DFT results

| formula | symmetry | theory | calculated VBM–CBM gap [eV] |
|---|---|---|---|
| Mo₂VC₂ | R3̄m, rhombohedral | DFT (r2SCAN) | 0.00 |
| Ca2ScTaO6 | Fm-3m | GW (G₀W₀@HSE06) | 5.61 |